Calculated properties

When F⁻ formation from gaseous MoHF<sub>3</sub> by electron-induced ion-pair dissociation, leaving MoHF<sub>2</sub>⁺ is calculated with PBE0-D3(BJ)//ωB97X-D3(BJ) (remark: not checked against measurements), the thermochemical threshold energy at 0 K is 10.92 eV.
We ran HSE06-D3(BJ)//r2SCAN+rVV10 on the reaction NH3(g) → NH2* + H* (dissociative adsorption) at two neighbouring atoms of a step's edge (bare Si and bare Si) on stepped Si(001)-(2×1) with nonrebonded SB steps, H-terminated except at the reaction site (in-plane supercell area 4.73 nm²) (remark: r2SCAN+rVV10 missed its lab check on barriers; a spin crossing wasn't calculated) and found that its activation barrier (from the adsorbed state) is 0.56 eV, its transition-state energy (relative to the separated reactants) is -0.98 eV and its reverse barrier is 1.47 eV.
When the aqueous species Au(C<sub>3</sub>H<sub>4</sub>N<sub>2</sub>)(H<sub>2</sub>O)⁺ (linear, singlet, ligand bound by 1 ring N, protonated at ring N; ligand, in any protonation state: imidazole) is calculated with B3LYP-D4/C-PCM with no outer waters, the bond length from Au to the ligand's ring N is 2.007 Å and the bond length from Au to water is 2.089 Å.
When substitutional sulfur on the oxygen site (S<sub>O</sub>) in alpha-BeO (uncharged) is calculated with r2SCAN, the distance from S to Be (the 3 nearest Be) is 1.91 Å, the stretching force constant between S and Be (the 3 nearest Be) is 11.4 eV/Å², the distance from S to Be (the 4th nearest Be) is 1.94 Å and the stretching force constant between S and Be (the 4th nearest Be) is 10.0 eV/Å².
We ran optB88-vdW//r2SCAN+rVV10 on MoO2Cl2 adsorbed on bare cubic TaN(100), distorted (in-plane cell area 1.54 nm²) (remark: not checked against measurements; its electronic state is in doubt; the ideal slab's distortion is peculiar to this cell) and found that its molecular adsorption energy (negative if bound) is -5.98 eV.
We ran HSE06 on W-on-In substitutional defect near the amorphous Al<sub>2</sub>O<sub>3</sub>/amorphous In<sub>3</sub>GaZn<sub>2</sub>O<sub>8</sub> heterointerface (6.5 Å into the a-In<sub>3</sub>GaZn<sub>2</sub>O<sub>8</sub> from interface 1) (remark: one site in one model; one charge is only metastable; the glass itself may hold the carrier; this method missed its lab check) and found that its transition level above valence band of amorphous In3GaZn2O8 (+3/+2) is 2.28 eV.
We ran ωB97M-V//ωB97X-D3(BJ) on the electron-induced ion-pair dissociation of gaseous PtBr<sub>2</sub>(CO) into CO⁺ and PtBr<sub>2</sub>⁻ (remark: not checked against measurements) and found that its thermochemical threshold energy at 0 K is 12.08 eV.
When monoclinic (P21/c) HfO2 with La on 6.25% of the cation sites and F on 3.12% of the anion sites (stress-free, one quasi-random Hf30La2O62F2 cell) is calculated with PBEsol (remark: not checked against measurements), the energy relative to the polar Pca21 phase is -41.2 meV per formula unit.
When the gas-phase protolysis Ir(EtCp)(chd) + CH3OH → Ir(CH3O)(chd) + EtCpH (EtCpH: 1-ethylcyclopentadiene, chd: 1,3-cyclohexadiene) is calculated with transition-state theory with Eckart tunneling on ωB97M-V//ωB97X-D3(BJ) (remark: this method missed its lab check on rates; part of the path wasn't followed, so the barrier may be higher), the log10 of the rate constant in cm³ molecule⁻¹ s⁻¹ (100 °C, high-pressure limit) is -35.8, the log10 of the rate constant in cm³ molecule⁻¹ s⁻¹ (200 °C, high-pressure limit) is -31.3, the log10 of the rate constant in cm³ molecule⁻¹ s⁻¹ (300 °C, high-pressure limit) is -28.4 and the log10 of the rate constant in cm³ molecule⁻¹ s⁻¹ (400 °C, high-pressure limit) is -26.3.
When the reaction Sn* + F* + HI(g) → SnI* + HF(g) at a top Sn atom (originally bonded to 6 F) on SnF4(001) (1.65 nm² cell) is calculated with HSE06-D3(BJ)//r2SCAN+rVV10 (remark: not checked against measurements), the reaction energy of the ligand's uptake is -0.85 eV.
When an adlayer of cod on Al/Ir-terminated IrAl(110) (1.79 nm² cell, cod: 1,5-cyclooctadiene) is calculated with optB88-vdW//rev-vdW-DF2 (remark: not checked against measurements), the mean adsorption energy per adsorbate (negative if bound) (0.6 per nm²) is -1.68 eV, the mean adsorption energy per adsorbate (negative if bound) (1.1 per nm²) is -1.56 eV, the mean adsorption energy per adsorbate (negative if bound) (1.7 per nm²) is -1.43 eV, the mean adsorption energy per adsorbate (negative if bound) (2.2 per nm²) is -1.38 eV, the mean adsorption energy per adsorbate (negative if bound) (2.8 per nm²) is -1.39 eV and the mean adsorption energy per adsorbate (negative if bound) (3.4 per nm²) is -1.15 eV.
We ran HSE06 on r2SCAN+rVV10 geometries on perovskite-type GdScO<sub>3</sub> ((001) epitaxial film at a biaxial misfit strain of -2%, P21/m phase) (remark: not checked against measurements; 4f levels left out) and found that its calculated band gap is 6.23 eV.